Computed values

[G0W0@HSE06] ordered FeSe₁.₅S₀.₅ [Pm, #6], start: HSE06: least direct gap by G0W0 from HSE06 = 1.46 eV, excess of the least direct gap over the band gap by G0W0 from HSE06 = 0.18 eV
[G0W0@HSE06] Tl₂GeCl₆ [Fm-3m, #225], start: HSE06: least direct gap by G0W0 from HSE06 = 4.47 eV, excess of the least direct gap over the band gap by G0W0 from HSE06 = 0.22 eV
[G0W0@HSE06] ZnIn₂SnN₄ [Pmn2₁, #31], start: HSE06: least direct gap by G0W0 from HSE06 = 1.32 eV, excess of the least direct gap over the band gap by G0W0 from HSE06 = 0.00 eV
[G0W0@HSE06] CuGaSi₂As₄ [I-42m, #121], start: HSE06: least direct gap by G0W0 from HSE06 = 0.87 eV, excess of the least direct gap over the band gap by G0W0 from HSE06 = 0.14 eV
[G0W0@HSE06] K₂Cu₂SeS [P-6m2, #187], start: HSE06: least direct gap by G0W0 from HSE06 = 1.70 eV, excess of the least direct gap over the band gap by G0W0 from HSE06 = 0.00 eV
[G0W0@HSE06] Be₄Pd₂Se₅S [P-4m2, #115], start: HSE06: least direct gap by G0W0 from HSE06 = 1.97 eV, excess of the least direct gap over the band gap by G0W0 from HSE06 = 0.00 eV